Simulation summary

formula, symmetry, method, result
TaNb2Sn, "P4/mmm, tetragonal", DFT-r2SCAN, Sn 5p orbital occupancy per atom 2.8; occupied Sn 5p band center relative to the Fermi level -3.40 eV
La2CF2, "P-3m1, trigonal", r²SCAN shifted to the HSE06 gap, static index of refraction (electronic only) 2.57; high-frequency relative permittivity 6.61; index of refraction at 589 nm 2.97; zero-frequency electronic birefringence Δn(0) 0.153; birefringence (λ = 589 nm) 0.241; threshold energy for direct absorption of 1 per micrometer 1.62 eV
HfZrNi2Pd2In2, "P-4m2, tetragonal", DFT-r2SCAN, reflectance at 450 nm 42 %; reflectance at 550 nm 41 %; reflectance at 633 nm 48 %; reflectance at 650 nm 47 %
C24H34N2O2Si2, "P-1, triclinic", r²SCAN+rVV10, effective hole mass along a direction 2° from the a axis 17 m_0